First-principles data

Calculations on TiCo7 [Fm-3m] with MACE-MPA-0 (machine-learned potential) yield a shear modulus (Hill average) of 78.81 GPa, a Young's modulus (Hill average) of 207.1 GPa, an elastic constant C11 of 237.1 GPa, an elastic constant C12 of 159.3 GPa, an elastic constant C44 of 126.0 GPa and a Poisson's ratio (Hill average) of 0.314.
With DFT (PBEsol), we obtain for WAlS4 [Cmmm] a volume of 18.6 Å³/atom.